crystal  space group  system  experiment  theory  remark  E_vac − E_CBM [eV]
NaGaTe2  I4/mcm  (101) surface, 7.8 Å film  -  HSE06@PBE  -  3.63
Mg2ZnCl6  -  sheet  -  PBE+D3(BJ)  -  3.03
(110) InScYN₃ surface  I4mm, #107  slab thickness = 7.0 Å  -  LDA  -  3.23
(001) PbI₂ surface  P4₂/mnm, #136  slab thickness = 9.5 Å  -  HSE06@PBE  -  3.58
(110) CaCl₂ surface  Fm-3m, #225  slab thickness = 11.7 Å  -  GGA-PBEsol  -  1.79
AlGaN₂  -  thin film exposing the (11-20) face, approximately 8 Å thick  -  GGA-PBEsol  -  3.61
Mo₂WS₃Se₃  Cm, #8  2D sheet, number of layers: 2  -  PBE+D3(BJ)  doubtful  3.72
HfZrO4  P21  (001) surface, 10.5 Å film  -  HSE06@PBE  -  1.30
WSeS  P-3m1, #164  2D sheet, 1-layer  -  LAK  doubtful  3.18
(010) Zn₂CdMg₂Te₅ surface  Imm2, #44  slab thickness = 4.4 Å  -  r²SCAN  -  3.24
Mo₃Te₅Se  -  2D sheet  -  SCAN  doubtful  3.92
(110) zinc blende GaSb surface  F-43m, #216  slab thickness = 17.6 Å  electron affinity = 4.06 eV (single crystal, (110) face, photoelectric threshold minus gap)  TPSS  -  4.04
(110) chalcopyrite GaAgS₂ surface  I-42d, #122  slab thickness = 4.1 Å  -  LDA  -  4.12
(11-20) Sn₂GeSi surface  P3m1, #156  6.4-Å-thick slab passivated with hydrogen  -  GGA-PBEsol  -  3.31
InAlPAs  R3m  (11-20) surface, 8.2 Å film  -  GGA-PBEsol  -  4.11
(11-20) BiLiO₃ surface  R-3c, #167  slab thickness = 10.8 Å  -  GGA-PBE  -  7.36